With r²SCAN+rVV10, we obtain for rhombohedral Hg2Ta3Se6 (mercury tantalum selenide) [R3m] a calculated density of 9.26 g cm⁻³, an energy above the lowest-energy combination of other phases of 10 meV per atom, a cohesion energy of 4.64 eV/atom and a total density of states (TDOS) at EF of 0.45 per eV per atom. With r²SCAN, we obtain for tetragonal Ba2KSiO4F [I4/mcm] a calculated density of 4.71 g cm⁻³, an energy above the lowest-energy combination of other phases of 44 meV per atom and a cohesion energy of 5.55 eV/atom. Calculations on TlBi [I41/amd] with r²SCAN+rVV10 yield a calculated density of 11.22 g cm⁻³, a cohesion energy of 2.42 eV/atom and a total density of states (TDOS) at EF of 0.481 per eV per atom. Calculations on rhombohedral HfTi3NbN5 (hafnium titanium niobium nitride) [R3m] with r²SCAN yield a calculated density of 7.91 g cm⁻³, an energy above the lowest-energy combination of other phases of 66 meV per atom, a cohesion energy of 6.83 eV/atom and a total density of states (TDOS) at EF of 0.40 per eV per atom.